Calculated properties

According to transition-state theory with Eckart tunneling on ωB97M-V//ωB97X-D3(BJ), the gas-phase reaction Si(CH3)3(NHSi(CH3)3) + HOSiH2OSiH2OH → Si(CH3)3(OSiH2OSiH2OH) + Si(CH3)3(NH2) (path: proton relay through the neighboring OH; second reactant: a molecular model of a pair of neighbouring silanols; surface modeled: silica) (remark: not checked against measurements; the direct proton transfer may be lower; part of the path wasn't followed, so the barrier may be higher) has a log10 of the high-pressure-limit rate constant (cm³ molecule⁻¹ s⁻¹) at 100 °C of -27.0, a log10 of the high-pressure-limit rate constant (cm³ molecule⁻¹ s⁻¹) at 200 °C of -25.2, a log10 of the high-pressure-limit rate constant (cm³ molecule⁻¹ s⁻¹) at 300 °C of -24.0 and a log10 of the high-pressure-limit rate constant (cm³ molecule⁻¹ s⁻¹) at 400 °C of -23.1.
At the r²SCAN-D4//ωB97X-D3(BJ) level, the electron-attachment-induced fragmentation of vapor-phase GaBr₂I into GaBrI⁻ and neutral Br (remark: not checked against measurements) shows a 0 K thermochemical threshold energy of 0.41 eV.
According to r²SCAN, an As interstitial defect (Asᵢ) in monoclinic zirconium(IV) oxide has a shortest As–O separation, defect charge +5 of 1.76 Å, a shortest As–O separation, defect charge +3 of 1.75 Å, a shortest As–O separation, defect charge -1 of 1.92 Å and a shortest As–Zr separation, defect charge -3 of 2.49 Å.
According to PBEsol ΔSCF on r²SCAN geometries, interstitial H in cubic BAs [F-43m] (charge -1, atom: As with 3 B at 2.06 Å, 4.0 Å from the defect) (remark: such values missed their lab check) has a ΔBE(As 3d) vs. defect-free bulk of -1.53 eV.
According to r²SCAN+rVV10, the reaction Si-H* + SiH2(NEt2)2 → Si-SiH2(NEt2)* + HNEt2 (ligand exchange on a hydrogen-ended surface) on H-terminated Si(100)-(2×1) with one H per dimer atom (1.18 nm² supercell) has a new Si-Si bond length in the product of 2.34 Å.
According to ωB97X-D3(BJ), gaseous HCHO (name: formaldehyde) has a Hirshfeld partial charge on carbon of 0.12 e, a Hirshfeld partial charge on oxygen of -0.23 e and a partial charge per H atom (Hirshfeld) of 0.06 e.
According to r²SCAN+rVV10, the reaction MoOCl4 → MoOCl3* + Cl* at a full inhibitor layer of butylphosphonic acid (bound by BuPO3H2 → PC4H10O3* + ½ H2; 5.4 per nm²), less one molecule per cell, on clean W(110) (surface cell area 1.48 nm²) (remark: the inhibitors move aside, over an unknown barrier; the reference layer relaxed to a lower form) has a Bader partial charge on the reacting Mo atom in the transition-state structure of 1.69 e and a Bader partial charge on the reacting Cl atom in the transition-state structure of -0.71 e.
According to ωB97M-V//ωB97X-D3(BJ), the gas-phase dissociation TaO(NH2)2⁺ → Ta(NH2)2⁺ + O (remark: not checked against measurements; a ground state's spin is unsure) has an energy change on dissociation at 0 K of 7.46 eV.
According to r²SCAN, an As–F defect pair (As_Si–Fᵢ) in 4H-carborundum (most stable configuration of each charge state) (remark: the pair may not be bound; not checked against measurements) has a relaxation volume of the defect with charge +2, electron chemical potential at the VBM of 12.5 Å3, a relaxation volume at charge +2, Fermi level at the bottom of the conduction band of 13.2 Å3, a biaxial strain coefficient of the formation energy ((001) plane, tensile strain positive) in charge state +2, Fermi energy at the valence-band maximum of -191 meV/%, a strain derivative of the defect formation energy for uniaxial stress along [100] (tensile strain positive), charge state +2, EF at the VBM, minimum over defect orientations of -78 meV/% and an upper limit over orientations of the formation energy vs. tensile strain slope, uniaxial stress along [100], charge +2, Fermi energy at the valence band edge of -74 meV/%.
According to r²SCAN, polar orthorhombic (Pca21) HfO2 with La on 3.12% of the cation sites and Ta on 3.12% of the cation sites (stress-free, one quasi-random Hf30LaTaO64 cell, uniform polarization reversal through the tetragonal structure) (remark: the same calculation in r2SCAN+rVV10 missed its lab check; real films switch at far lower fields) has a theoretical intrinsic coercivity from the steepest slope of the polarization-reversal path, forward of 17.1 MV/cm and an intrinsic Ec from the steepest slope of the path (backward) of 16.5 MV/cm.
According to r²SCAN+rVV10 on rescaled rev-vdW-DF2 geometries, inward diffusion of H at the Al-terminated θ-CuAl2(001) surface (the most weakly bound atom of an adsorbed layer of 9.6 H atoms/nm² (7 per cell), with the others left on the surface, from its most stable site on the surface to that up to 2.15 Å deep) (remark: not checked against measurements; the saddle leads to a state with another adatom moved) has an energy barrier for the entire pathway, neglecting zero-point vibrational energy of 0.71 eV.
At the harmonic transition-state theory on optB88-vdW//rev-vdW-DF2 level, dissociation of adsorbed Al(CH₃)Br into Al(CH₃)* and Br* on Al-terminated Al₃Ti(110) (remark: the same calculation in rev-vdW-DF2 missed its lab check on barriers) shows a log10 of the forward rate constant in s⁻¹ at 200 °C of 11.0, a log10 of the forward rate constant in s⁻¹ at 300 °C of 11.2, a log10 of the forward rate constant in s⁻¹ at 400 °C of 11.4 and a lg(k_rev/s⁻¹) at 300 °C, site-normalised, unit coverages of 12.4.
According to ωB97X-D3(BJ), the product complex of the gas-phase silylation Rh(CH2CHCHCH2)Cp + SiH4 → Rh(CH2CHCHCH2)(SiH3) + CpH (S = 0) has a r(H–C) for the bond made in the reaction of 1.10 Å and a Mayer bond order for the hydrogen–carbon bond established in the course of the reaction of 0.95.
At the optB88-vdW//r²SCAN+rVV10 level, an inhibitor layer of ethanethiol (bound by EtSH → C2H5S* + ½ H2) on clean Cu(111) (surface cell area 1.48 nm²) (remark: r2SCAN+rVV10 missed its lab check on layers' densities and losses) shows an incremental reaction energy per molecule from 0 to 0.7 molecules per nm² of -1.13 eV, an incremental reaction energy per molecule from 0.7 to 1.3 molecules per nm² of -1.12 eV, an incremental reaction energy per molecule from 1.3 to 2 molecules per nm² of -1.25 eV, an incremental reaction energy per molecule from 2 to 2.7 molecules per nm² of -1.10 eV, an incremental reaction energy per molecule from 2.7 to 3.4 molecules per nm² of -1.30 eV and an incremental reaction energy per molecule from 3.4 to 4 molecules per nm² of -1.22 eV.
At the HSE06-D3//r²SCAN+rVV10 level, SiH₄ on the (101) surface of α-cristobalite SiO₂ carrying 4.9 OCH₃ groups per nm² (0.61 intact molecules per nm²) (remark: not checked against measurements) shows an adsorption energy E_ads (negative = exothermic) of -0.28 eV.
At the HSE06 on r²SCAN+rVV10 geometries level, Al-doped polar orthorhombic HfO₂ (Pca2₁) with Al on 6.25% of cation sites and charge-compensating vacancies on 1.56% of O sites (biaxially strained (-2%) (111) film, single Hf₃₀Al₂O₆₃ SQS, coherent polarization reversal, O-crossing path through Pbcm (cation planes traversed)) (remark: not checked against measurements; the polar phase is strongly distorted) shows an activation barrier for ferroelectric switching of 171.0 meV per formula unit.
At the r²SCAN + spin-orbit coupling + Boltzmann transport with a constant relaxation time level, the strontium palladium germanide SrPdGe₃ [I4mm] (DFT-r2SCAN optimised crystal structure) (remark: the same calculation in r2SCAN missed its lab check on Hall coefficients for a constant mean free path; a component's sign depends on the scattering that is assumed) shows an ordinary Hall effect (OHE) coefficient in a weak a-axis magnetic field at 295 K (negative for electrons) of 2.01 ×10⁻¹⁰ m³/C, a weak-field ordinary Hall constant at 295 K for a c-axis field (positive if hole-like) of 3.36 ×10⁻¹⁰ m³/C and an ordinary Hall coefficient R0 in the weak-field limit at 295 K, averaged over directions (negative for electron-like carriers) of 2.46 ×10⁻¹⁰ m³/C.
According to r²SCAN + spin-orbit coupling, L10 ZnPt (remark: not checked against measurements) has an AFS (sum of spin-up and spin-down) of 27.5 Å⁻², a ⟨vF⟩ of 11.9 ×10⁵ m/s and a g(EF), electronic density of states per atom at the Fermi level of 0.214 states/(eV atom).
According to GGA-PBEsol, the Na-Hg compound NaHg₂ [P6/mmm] (DFT-r2SCAN optimised crystal structure) (remark: the lattice has imaginary phonons at 295 K in one or more functionals) has a ⟨vF⟩ of 11.3 ×10⁵ m/s.
According to HSE06 on r²SCAN geometries, an O atom (bonded to 1 In and 2 Ga; 3.00 Å from the defect) at an O vacancy holding one H (charge +1; as H on metal; the missing O was bonded to 1 In and 2 Ga; nearest metals Ga at 1.8 Å, Ga at 2.2 Å, In at 2.5 Å, Ga at 2.8 Å and In at 3.6 Å) in amorphous ternary oxide containing indium and gallium in a mole ratio of 1 to 1 (remark: such values missed their lab check; a learned potential made the glass) has a ¹⁷O C_Q of 5.49 MHz.
At the r²SCAN with HSE06 band edges level, interstitial Ru in cubic Y2O3 [Ia-3] (in the growth that favours it most, with chemical potentials relative to the elements of 0 eV for Ru) (remark: a lower state may be missing; not checked against measurements) shows a defect formation energy at the valence band maximum (q = +2) of -2.39 eV, a defect formation energy at the valence band maximum (q = +1) of 1.21 eV, a defect formation energy at the valence band maximum (q = 0) of 5.33 eV, a defect formation energy at the valence band maximum (q = -1) of 10.19 eV, a defect formation energy at the valence band maximum (q = -2) of 14.82 eV and a defect formation energy E^f for a mid-gap Fermi level of 3.27 eV.
At the r²SCAN level, the Σ99 (771)[1-10] symmetric tilt grain boundary in fcc Au (remark: not checked against measurements; a lower structure may exist; the work of separation may be too high; may not be converged; may depend on the cell's size) shows a work of separation of the interface of 1.75 J/m2.
At the PBE0-D3(BJ)//ωB97X-D3(BJ) level, the gas-phase dissociative electron attachment e⁻ + AlH2Me → AlH2 + CH3⁻ (remark: not checked against measurements) shows a 0 K thermochemical threshold energy of 3.43 eV.
According to rev-vdW-DF2//r²SCAN+rVV10, the reaction HCl(g) → HCl(surface, split or whole) on Si₀.₅Ge₀.₅(100)-(2×1) with one H per dimer atom, after taking up 0.8 HCl per nm² (1.23 nm² supercell) (remark: r2SCAN+rVV10 missed its lab check on metals; a rebuilt layer, which a real surface needn't reach; one random arrangement of the alloy) has a mean energy change of the reaction on going from zero to this coverage of -0.92 eV.